First-principles data

compound & symmetry & system & lab value & theory & remark & theoretical band gap [eV] \\
\hline
Sn3S5Se & P3m1 & +1.5% biaxial strain in the (0001) plane, other dimensions held & - & PBE0@PBE & - & 2.3 \\
sodium fluoride & Pm-3m & - & NaF (Fm-3m): band gap = 11.9 eV & r2SCAN meta-GGA & - & 7.1 \\
B20 CoSi & P213 & -3% biaxial strain in the (001) plane & - & WC & - & 0.0 \\
HfWTe2Se2 & - & free-standing 2D crystal & - & HSE06 hybrid DFT & - & 0.0 \\
Zr6NbN7 & R-3m & -1.5% biaxial strain in the (0001) plane, other dimensions held & - & BLYP & - & 0.0 \\
rock-salt magnesium selenide & - & - & MgSe (zincblende, F-43m): band gap = 4.0 eV & GW (G0W0 from PBE) & - & 3.0 \\
magnesium monoxide & - & -1.6% isotropic strain within the (111) plane & unstrained MgO (Fm-3m): band gap = 7.8 eV (direct) & GW (G0W0 from PBE) & - & 7.2 \\
YCr5Fe7 & Imm2 & -2% isotropic strain within the (001) plane & - & rSCAN & doubtful & 0.0 \\